Simulation summary

- hydroxyl-covered β-Ga2O3(010) surface bearing 5.8 terminal and 5.8 bridging OH groups nm⁻², reaction (O)2GaEt* + H2O → (O)2Ga(OH)* + C2H6 (co-reactant's ligand exchange; following O-H* + GaEt3 → O-GaEt2* + C2H6 and then O-H* + O-GaEt2* → (O)2GaEt* + C2H6; the grafted Ga is bonded to two O and two OH of the surface), in-plane supercell area 1.37 nm²: r2SCAN+rVV10 length of the new Ga-O bond in the product 1.83 Å, length of the new H-O bond in the product 0.96 Å
- amorphous SiO2 with 4.1 OH per nm², reaction O-H* + GaCl3 → O-GaCl2* + HCl, 1.45 nm² cell: r2SCAN+rVV10 (remark: one patch of a glass that a learned potential made; the reference surface relaxed to a lower form; the slab has a lower form) length of the new Ga-O bond in the product 1.82 Å